Computed values

| Crystal | Space group | System | Method | Remark | Result |
|---|---|---|---|---|---|
| ZnInGaO4 | R3m | vanadium (V, which isn't a vacancy) on Zn's site, with the pure elements as reservoirs | r²SCAN with HSE06 band edges | an unsure finite-size correction; not checked against measurements | formation energy with Fermi level in mid gap -4.50 eV; most stable charge with Fermi level in mid gap 3 e |
| non-crystalline Al2O3 with 7.2 surface OH groups per square nanometer | - | reaction SiH3Me → SiH2Me* + H* (SiH3Me = methylsilane), cell footprint 1.11 nm² | rev-vdW-DF2//r²SCAN+rVV10 | not checked against measurements; one patch of a glass that a learned potential made; the slab has a lower form | reaction energy (from the separated reactants to the adsorbed products) 0.31 eV |
| aqueous complex-formation reaction Pb(NO3)(H2O)4⁺ + NO3⁻ = Pb(NO3)2(H2O)2⁰ + 2 H2O | - | ligand, in any protonation state: nitrate | PBE0-D3(BJ)/SMD//B3LYP-D4 with no outer waters | the same calculation in ωB97M-V/SMD missed its lab check; the method's mean absolute error on like measurements is 8.8 log units; a structure keeps a stray imaginary mode | log10 of the binding constant at 25 °C 3.9 |
| CF2 on partially silylated alpha-cristobalite SiO2(101) with 2.4 OSiMe3 and 2.4 OH per nm² | - | coverage 0.61 per nm², reacted: CHF2 (with H from the surface, on C) | ωB97M-V//r²SCAN+rVV10 | not checked against measurements; one of several forms of this termination; other products may be lower | reactive adsorption energy from the gas (negative if exothermic) -2.67 eV |
| a-Si3N4 surface bearing 4.3 NH2 groups and 4.3 NH groups per nm² | - | reaction N-[C2H6ClSi]* + Ru(EtCp)2 → N-Ru(EtCp)* + [C2H6ClSi]EtCp (Ru(EtCp)2 = bis(ethylcyclopentadienyl)ruthenium) at a full inhibitor layer of dichlorodimethylsilane (bound by SiMe2Cl2 + H* → SiC2H6Cl* + HCl; 2.6 per nm²), less one molecule per cell,, cell footprint 1.16 nm² | rev-vdW-DF2//r²SCAN+rVV10 | not checked against measurements; from a constrained structure, not a true saddle; its edge-sharing tetrahedra may be unusually reactive; one patch of a glass that a learned potential made; the slab has a lower form | transition-state energy (relative to the separated reactants) 5.07 eV; activation barrier (from the adsorbed state) 5.89 eV |
| gaseous SnH3Ph | - | - | PBE0-D3(BJ) | - | Sn-H distance (centre to ligand) 1.710 Å; Sn-C distance (centre to ligand) 2.133 Å; intrinsic atomic orbital charge on the central Sn 0.69 e; Bader charge on the central Sn 1.45 e |
| CuO(111) at zero adsorbate coverage | - | reaction Cu* + NbF5(g) → [1 Nb in Cu's place, with 3 F adsorbed]* + CuF2(g) at a top Cu atom (originally bonded to 3 O), simulation cell with a 1.39 nm² cross-section parallel to the surface | HSE06-D3(BJ)//r²SCAN+rVV10 | not checked against measurements; r2SCAN+rVV10 distorts this crystal's cell | reaction energy of the conversion 0.35 eV |
| GaN with dual cation substitution by Mg (8.33%) and Si (8.33%) in the layered-hexagonal (h-BN-type) phase, layers held planar | - | stress-free, Ga40Mg4Si4N48 SQS supercell, one configuration | HSE06 on r²SCAN+rVV10 geometries | this method missed its lab check | calculated band gap (counting any defect levels) 2.80 eV |